DFT results

## bixbyite indium(III) oxide, complex of a nitrogen substitutional on oxygen and a nitrogen substitutional on oxygen, q = +2, point group C2
PBEsol at r²SCAN's lattice results
length of the defect's N-N bond: 1.290 Å

## SiMe3(NMe2) adsorbed on GaN(0001), with three F for every four top Ga atoms, intact molecule, surface coverage 0.95 nm^-2
HSE06-D3//r²SCAN+rVV10 results
remark: not checked against measurements; the slab has an unscreened polarization field; a bond of the surface opens
adsorption energy (negative if bound): -2.06 eV

## CH₃NH₂ adsorbate on Mo₅Si₃(110), Si-terminated
rev-vdW-DF2 results
remark: this method missed its lab check
adsorption energy E_ads (negative = bound): -1.09 eV
formation energy E_f with respect to gaseous CH₄, NH₃ and H₂: -0.05 eV

## Ta in place of one Mo atom 0.7 Å below the Mo(111) surface
rev-vdW-DF2 results
remark: this method missed its lab check on pure metals
substitutional formation energy E_form (Ta supplied by solid tantalum, Mo removed to solid molybdenum): -0.20 eV
energy of the impurity at this site relative to the same kind of site 5.2 Å deep (negative means more stable here): 0.17 eV